## cyclic adsorbate cyclo[C(CH₃)CH₂CH₂CH₂CH₂] on a Ru(0001) slab
rev-vdW-DF2 results
net Bader charge on the adsorbate: -0.21 e
work function change on adsorption (one adsorbate per 1.02 nm²): -0.97 eV
highest harmonic wavenumber of the adsorbate: 2990 cm-1